{"formula": "Cd3Mg4S4Se3", "sg": "R3m", "xc": "DFT (PBEsol)", "volume [Å³/atom]": 25.0}
{"formula": "Ru5GeSi2", "sg": "P2/m", "xc": "DFT (PBE)", "remark": "doubtful: the average over energy may be far from the value at the Fermi level itself, and can even change the other way", "density of states within about 0.4 eV of the Fermi level [states/eV per atom]": 0.780}
{"formula": "CaAuNiP2", "sg": "I-4m2", "xc": "DFT (PBE)", "density of states within about 0.2 eV of the Fermi level [states/eV per atom]": 0.277}
{"formula": "Zn6S5Te", "sg": "Cm", "case": "under uniaxial strain of -1% in the [100] direction", "xc": "DFT (PBE)", "volume [Å³/atom]": 21.5}
{"formula": "Cu3O2Se", "sg": "P-6m2", "xc": "SevenNet-l3i5 (machine-learned potential)", "lowest optical phonon at the zone centre (negative if imaginary) [cm⁻¹]": -76.23}
{"formula": "AgAu2N", "sg": "P4/mmm", "xc": "DFT (PBEsol)", "remark": "doubtful", "lattice constant a [Å]": 4.186, "shortest distance from N to its first shell of neighbours [Å]": 2.093}
{"formula": "pyrite-type HAlO2", "case": "initialized in the P213 phase", "xc": "DFT (PBEsol)", "lowest optical phonon at the zone centre (negative if imaginary) [cm⁻¹]": 168.8, "mean electronic relative permittivity": 3.441}
{"formula": "CdZnSe2", "sg": "P63mc", "case": "on the lattice of CdZnS2", "xc": "DFT (PBE)", "mean distance to the nearest neighbour [Å]": 2.423, "mean distance from the Se site to its 4 nearest neighbours [Å]": 2.471}
{"formula": "PbFe2TiO6", "sg": "R3", "xc": "AM05", "remark": "doubtful: it includes the strain energy of another functional's geometry", "formation energy [eV/atom]": -1.64}
{"formula": "WMoS3Se", "sg": "P3m1", "case": "biaxial ε∥ = -1.6%, (0001) plane", "xc": "PBEsol0", "theoretical smallest direct gap [eV]": 2.595}
{"formula": "rock-salt BaSe", "sg": "Fm-3m", "case": "at 1 GPa", "xc": "DFT (PBEsol)", "theoretical smallest direct gap [eV]": 2.098, "experimental value": "BaSe (NaCl structure, Fm-3m) at ambient pressure: smallest direct gap = 3.66 eV (2 K, at X)"}
{"formula": "BiSbSTe2", "sg": "R3m", "xc": "PBE+D3(BJ)", "lattice constant a [Å]": 4.193, "lattice constant c [Å]": 29.16, "density [g/cm³]": 6.933, "mean distance to the nearest neighbour [Å]": 2.964}
{"formula": "Rb3MnF5", "sg": "P4/mbm", "xc": "PBE+U", "lattice constant a [Å]": 7.515, "lattice constant c [Å]": 6.761}
{"formula": "HfVO4", "sg": "Pc", "xc": "DFT (PBEsol)", "volume [Å³/atom]": 10.4}
{"formula": "Zn2SnSiO6", "sg": "R3", "xc": "PBE0@PBE", "theoretical smallest direct gap [eV]": 4.760}
{"formula": "Ti2NBr", "sg": "P-6m2", "xc": "PET-OMat-S (machine-learned potential)", "lowest optical phonon at the zone centre (negative if imaginary) [cm⁻¹]": 173.5}